Within MS2, monoclinic Mg₂Ge₂SbAs₂P [C2] is found to have an energy of mixing from MgGeSbAs and MgGeAsP in the I212121 structure of 0.211 meV/atom.